Calculations on WMo6Cr (space group P4/mmm) with DFT (r2SCAN) yield an average Bader charge of W of -0.18 e, an average Bader charge of Mo of -0.02 e and an average Bader charge of Cr of 0.27 e. Calculations on Y5Ir4In (space group P4/mmm) with DFT (r2SCAN) yield a bare Drude plasma energy of 3.96 eV, a lowest-energy plasmon of 11.38 eV, a localised surface plasmon Q factor (−ε1/ε2) for 633 nm light of 0.44, an absorptance averaged over the solar spectrum in the opaque limit of 39 %, a VLT (10 nm film) of 39 % and a hyperbolic window width of 0.00 eV. Calculations on CsCuPdF5 (space group Imma) with DFT (r2SCAN) yield a formation energy from the elements of -2.01 eV per atom. With r2SCAN+rVV10, we obtain for GdTeBr (space group Pmmn) an effective mass of electrons along the crystallographic b axis of 2.2 mₑ, an effective electron mass in the a direction of 2.9 mₑ and an effective mass of electrons along the crystallographic c axis of 5.3 mₑ. With DFT (r2SCAN), we obtain for CaCrFeP2 (space group I-4m2) an absolute value of eQV_zz/h at the chromium nucleus of 10.6 MHz, a highest Cr NQR frequency of 5.29 MHz, an electric field gradient (EFG) Vzz at iron nuclei of 4.75 ×10²¹ V/m², an iron electric field gradient (EFG) asymmetry parameter of 0.00, an electric field gradient (EFG) Vzz at phosphorus nuclei of 4.45 ×10²¹ V/m² and a phosphorus electric field gradient (EFG) asymmetry parameter of 0.55. With DFT (r2SCAN), we obtain for ScPO4 (space group Cmcm) an elastic modulus c44 of 81.8 GPa, an elastic modulus c55 of 84.6 GPa and an elastic modulus c66 of 47.1 GPa. With r2SCAN shifted to the HSE06 gap + spin-orbit coupling, we obtain for La2O2ICl (space group P4mm) a direct optical absorption onset E_onset at 1 μm⁻¹ of 5.07 eV, a calculated energy difference ΔE (absorption onset minus band gap) of 0.50 eV, a direct optical absorption onset E_onset at 10 μm⁻¹ of 5.50 eV, a direct absorption coefficient at 589 nm of 0.00 per μm and an ideal solar cell efficiency for a 0.5 μm thick absorber with direct absorption only of 0.0 %. With DFT (r2SCAN), we obtain for LaAgGa3 (space group I4mm) an average volume per atom of 20.7 A^3/atom.